Simulation summary

formula  case  method  remark  ω_harm [cm⁻¹]  harmonic frequency with ¹³C substituted for ¹²C at the defect C atom [cm⁻¹]
beta-Si3N4  Ge_Si-C_Si pair, charge 0, Cs symmetry, local vibrational mode: the 2nd highest of 4, in a phonon gap  DFT-r2SCAN  its lab check passed, but had no case like this  791  785